Crystal  Symmetry  Case  Method  Surface energy γ [J/m2]
CaYMg6  Amm2  (011) surface  r²SCAN  0.8